First-principles data

Ta5Nb (P2/m), biaxial ε∥ = +1.5%, (001) plane by r²SCAN+rVV10 → density of states within about 0.2 eV of the Fermi energy 1.264 states/eV per atom
Pt3Au (Pm-3m), lattice fixed to that of Fe3Au by PBEsol → νH 0.396, S-wave velocity of the polycrystalline material 2.417 km s⁻¹, elastic-constant Debye temperature TD 348.6 K